First-principles data

crystal  space group  method  hole effective mass mh* harmonically averaged over directions [m₀]
ordered BeCd0.5Hg0.5Se2  I-4  r2SCAN  0.384